First-principles data

An O atom (bonded to 1 In, 1 Ga and 2 Zn at 1.87 to 2.26 Å) in In-Ga-Zn oxide (amorphous, 2:1:2 metal atomic ratio) (quenched, defect-free, sample ID 4) was studied in LAK on r2SCAN geometries (remark: such values missed their lab check; a learned potential made the glass), where its quadrupole coupling C_Q of ¹⁷O equals 2.05 MHz. Within r²SCAN, an O atom (bonded to 1 In and 2 Ga; 3.40 Å from the defect) at an O vacancy (charge +2; the missing O was bonded to 1 In and 2 Zn; nearest metals In at 2.2 Å, Zn at 2.4 Å, Zn at 2.5 Å, Ga at 2.7 Å and Ga at 2.8 Å) in InGaZnO4 in the amorphous state (remark: such values missed their lab check; a learned potential made the glass) is found to have a quadrupole coupling C_Q of ¹⁷O of 5.49 MHz and a field-gradient asymmetry η of 0.68. Within HSE06 on r2SCAN geometries, an O atom (bonded to 1 In and 2 Zn; to 2 In and 2 Zn without the defect; 2.53 Å from the defect) at interstitial H (charge -1; as H on metal; nearest metals Zn at 1.7 Å, Zn at 1.8 Å, In at 2.1 Å, Zn at 3.1 Å and Zn at 3.7 Å) in amorphous indium zinc oxide with an atomic In:Zn ratio of 1:2 (remark: such values missed their lab check; a learned potential made the glass; usually not the lowest form at this charge) is found to have a quadrupole coupling C_Q of ¹⁷O of 4.43 MHz. Within HSE06 on r2SCAN geometries, an O atom (bonded to 2 In and 1 Zn at 1.96 to 2.07 Å) in amorphous In-Ga-Zn oxide (In:Ga:Zn = 4:1:1) (defect-free, quenched sample 2) (remark: such values missed their lab check; a learned potential made the glass) is found to have a quadrupole coupling C_Q of ¹⁷O of 5.66 MHz. Within r2SCAN with semicore states, an O atom (bonded to 1 In, 2 Ga and 1 Zn at 1.94 to 2.36 Å) in In-Ga-Zn oxide (amorphous, 2:2:1 metal atomic ratio) (quenched, defect-free, sample ID 4) (remark: such values missed their lab check; a learned potential made the glass) is found to have a quadrupole coupling C_Q of ¹⁷O of 3.64 MHz. Within HSE06 on r2SCAN geometries, an O atom (bonded to 3 In; 2.97 Å from the defect) at interstitial H (charge -1; as H on metal; nearest metals In at 1.9 Å, In at 2.0 Å, In at 2.7 Å, In at 2.9 Å and In at 3.4 Å) in amorphous In-Zn oxide (In:Zn = 5:1) (remark: such values missed their lab check; a learned potential made the glass; usually not the lowest form at this charge; includes a lasting rearrangement of the glass) is found to have a quadrupole coupling C_Q of ¹⁷O of 4.84 MHz. An O atom (bonded to 2 In and 2 Ga; to 2 In and 1 Ga without the defect; 3.29 Å from the defect) at interstitial H (charge -1; as a hydroxyl; nearest metals Ga at 2.4 Å, Zn at 2.6 Å, Zn at 2.8 Å, In at 2.9 Å and Ga at 3.0 Å) in In-Ga-Zn oxide (amorphous, 4:2:3 metal atomic ratio) was studied in r²SCAN (remark: such values missed their lab check; a learned potential made the glass; metals trap two of the electrons, and in HSE06 such forms are almost never as stable as charge +1), where its quadrupole coupling C_Q of ¹⁷O equals -2.19 MHz and its field-gradient asymmetry η equals 0.82. An O atom (bonded to 2 In and 1 Ga at 1.84 to 2.26 Å) in In-Ga-Zn oxide (amorphous, 1:2:1 metal atomic ratio) (quenched, defect-free, sample ID 2) was studied in r2SCAN with semicore states (remark: such values missed their lab check; a learned potential made the glass; the sign means little, as η is near 1), where its quadrupole coupling C_Q of ¹⁷O equals -3.92 MHz. An O atom (bonded to 1 In, 1 Ga and 1 Zn; 3.87 Å from the defect) at interstitial H (charge -1; as H on metal; nearest metals In at 1.8 Å, Zn at 2.0 Å, In at 2.8 Å, Ga at 2.9 Å and Zn at 3.2 Å) in In-Ga-Zn oxide (amorphous, 1:3:2 metal atomic ratio) was studied in LAK on r2SCAN geometries (remark: such values missed their lab check; a learned potential made the glass; usually not the lowest form at this charge), where its quadrupole coupling C_Q of ¹⁷O equals 3.37 MHz. Within r²SCAN, an O atom (bonded to 2 In and 1 Ga; 2.94 Å from the defect) at an O vacancy (charge +2; the missing O was bonded to 2 In, 1 Ga and 1 Zn; nearest metals Zn at 2.5 Å, In at 2.8 Å, Ga at 2.8 Å, In at 3.3 Å and In at 3.5 Å) in In-Ga-Zn oxide (amorphous, 3:2:1 metal atomic ratio) (remark: such values missed their lab check; a learned potential made the glass; includes a lasting rearrangement of the glass) is found to have a quadrupole coupling C_Q of ¹⁷O of 5.90 MHz and a field-gradient asymmetry η of 0.83. Within HSE06 on r2SCAN geometries, an O atom (bonded to 1 In, 1 Ga and 2 Zn at 1.87 to 2.27 Å) in In-Ga-Zn oxide (amorphous, 1:1:2 metal atomic ratio) (quenched, defect-free, sample ID 1) (remark: such values missed their lab check; a learned potential made the glass) is found to have a quadrupole coupling C_Q of ¹⁷O of -2.51 MHz. Within LAK on r2SCAN geometries, an O atom (bonded to 1 Ga and 3 Zn at 1.86 to 2.09 Å) in In-Ga-Zn oxide (amorphous, 5:1:6 metal atomic ratio) (quenched, defect-free, sample ID 1) (remark: such values missed their lab check; a learned potential made the glass) is found to have a quadrupole coupling C_Q of ¹⁷O of -2.31 MHz. An O atom (bonded to 2 Ga and 1 Zn; 2.78 Å from the defect) at an O vacancy holding one H (charge -1; as H on metal; the missing O was bonded to 2 Ga and 2 Zn; nearest metals Ga at 1.4 Å, Ga at 1.7 Å, Ga at 2.1 Å, Ga at 3.0 Å and Ga at 3.6 Å) in amorphous gallium zinc oxide with an atomic Ga:Zn ratio of 5:1 was studied in r²SCAN (remark: such values missed their lab check; a learned potential made the glass; metals trap two of the electrons, and in HSE06 such forms are almost never as stable as charge +1), where its quadrupole coupling C_Q of ¹⁷O equals 4.01 MHz and its field-gradient asymmetry η equals 0.46. An O atom (bonded to 2 In and 1 Ga at 1.86 to 2.13 Å) (the higher in coupling of 2 such) in amorphous In-Ga oxide (In:Ga = 2:1) (defect-free, quenched sample 1) was studied in LAK on r2SCAN geometries (remark: such values missed their lab check; a learned potential made the glass), where its quadrupole coupling C_Q of ¹⁷O equals 5.36 MHz. Within r2SCAN with semicore states, an O atom (bonded to 3 Ga at 1.84 to 1.87 Å) in amorphous Ga-Zn oxide (Ga:Zn = 2:1) (defect-free, quenched sample 1) (remark: such values missed their lab check; a learned potential made the glass) is found to have a quadrupole coupling C_Q of ¹⁷O of 5.89 MHz. An O atom (bonded to 1 In, 1 Ga and 1 Zn; 2.82 Å from the defect) at interstitial H (charge +1; as a hydroxyl; nearest metals Zn at 2.2 Å, Ga at 2.4 Å, Zn at 2.4 Å, In at 2.6 Å and In at 2.8 Å) in In-Ga-Zn oxide (amorphous, 2:1:1 metal atomic ratio) was studied in LAK on r2SCAN geometries (remark: such values missed their lab check; a learned potential made the glass), where its quadrupole coupling C_Q of ¹⁷O equals 4.32 MHz.